Al1 Ir2 Sc1 (Fm3̄m), (210)-oriented surface by r2SCAN meta-GGA -> work function φ 3.96 eV
orthorhombic La4310 (Cmce), (010)-oriented surface by r2SCAN meta-GGA -> work function φ 2.86 eV
Hf2NbSi2 (P4/mbm), (111) surface by r2SCAN meta-GGA -> work function φ 4.21 eV
Ni8Al2P (I4/mmm), (001) surface, no spin by r2SCAN meta-GGA -> work function φ 5.27 eV
Hf2PtN (Cmcm), (011) surface by r2SCAN meta-GGA -> work function φ 3.63 eV
Ga4 La1 Zn2 (P4̄m2), (110)-oriented surface by DFT (PBEsol) -> work function φ 3.63 eV
K4Y5Bi4Se2 (P-3m1), (0001) surface by r2SCAN+rVV10 -> work function φ 2.54 eV
C7 Sc6 Ta2 (C2/m), (111)-oriented surface by r2SCAN meta-GGA -> work function φ 3.31 eV
In1 Lu2 Si2 (P4/mbm), (110)-oriented surface by r2SCAN meta-GGA -> work function φ 3.64 eV
zirconium digermanide (P6₂22), (112̄1)-oriented surface by r2SCAN meta-GGA -> work function φ 3.93 eV
Ir2 Ru1 Zn9 (P6₃/mmc), (101̄0)-oriented surface by r2SCAN meta-GGA -> work function φ 4.50 eV
FeNiPt2 (P4/mmm), (110) surface by r2SCAN meta-GGA -> work function φ 4.66 eV
Zr3P (P42/n), (111) surface by r2SCAN meta-GGA -> work function φ 3.59 eV
B4 Hg2 Ti3 (Immm), (001)-oriented surface by r2SCAN meta-GGA -> work function φ 4.09 eV
Al4 Au3 Pd3 Zn2 (P3̄m1), (0001)-oriented surface by r2SCAN meta-GGA -> work function φ 4.38 eV
Ti3C (P-3m1), (10-12) surface by DFT (PBEsol) -> work function φ 4.01 eV